formula & space group & functional & result & expt. \\
\hline
andalusite (Al$_{2}$SiO$_{5}$) & - & Boltzmann equation in r2SCAN & relative coherence contribution to the lattice thermal conductivity at room temperature (BTE, r2SCAN) 6.75 %; highest-to-lowest directional ratio of lattice thermal conductivity κ$_{l}$ at room temperature obtained by solving the BTE with r2SCAN force constants 1.88; smallest principal value of the lattice thermal conductivity tensor at room temperature from the Boltzmann transport equation with r²SCAN 7.91 W/m·K; average frequency-normalised phonon linewidth at room temperature (Boltzmann transport, r2SCAN) 1.71 %; average κ$_{L}$ (r2SCAN, 300 K) 11.92 W/m·K & thermal conductivity = 7.57 W/(m K) (andalusite, 298 K, natural) \\
CaGeO3 & I41/a & Boltzmann equation in r2SCAN & relative coherence contribution to the lattice thermal conductivity at room temperature (BTE, r2SCAN) 17.42 %; r2SCAN average phonon linewidth-to-frequency ratio at room temperature 1.4 % & - \\
Cu2CdGeSeS3 & Cm & Boltzmann equation in r2SCAN & relative coherence contribution to the lattice thermal conductivity at room temperature (BTE, r2SCAN) 2.51 %; highest-to-lowest directional ratio of lattice thermal conductivity κ$_{l}$ at room temperature obtained by solving the BTE with r2SCAN force constants 1.34; smallest principal value of the lattice thermal conductivity tensor at room temperature from the Boltzmann transport equation with r²SCAN 3.44 W/m·K; average frequency-normalised phonon linewidth at room temperature (Boltzmann transport, r2SCAN) 2.83 %; average κ$_{L}$ (r2SCAN, 300 K) 4.13 W/m·K & - \\
Ir3Si5 & P21/c & Boltzmann equation in r2SCAN & relative coherence contribution to the lattice thermal conductivity at room temperature (BTE, r2SCAN) 4.31 %; average frequency-normalised phonon linewidth at room temperature (Boltzmann transport, r2SCAN) 0.80 % & - \\